Computed values

gas-phase reaction [Zn(CF3)2]2 → 2 Zn(CF3)2 / a collision-limit estimate on CCSD(T)//PBE0-D3(BJ) (remark: not checked against measurements; the dimer is a loose pair) / log10 of the upper limit to the high-pressure-limit rate constant (s⁻¹) at 200 °C: 11.6 / log10 of the upper limit to the high-pressure-limit rate constant (s⁻¹) at 300 °C: 12.8